DFT results

When the reaction Mo(CO)6 → Mo(CO)5* + CO* at a full inhibitor layer of CF3COOH (bound by CF3COOH → C2OF3* + O* + ½ H2; 3.4 per nm²) on clean tungsten (110) surface (10 Pa gas pressure, 1.48 nm² cell) is calculated with transition-state theory on optB88-vdW//r2SCAN+rVV10 (remark: not checked against measurements; a higher saddle may lie on the way; the inhibitors move aside, over an unknown barrier; with estimated vibrations), the log10 of the forward rate per site in s⁻¹ at 250 °C, ignoring the reverse reaction is -1.7.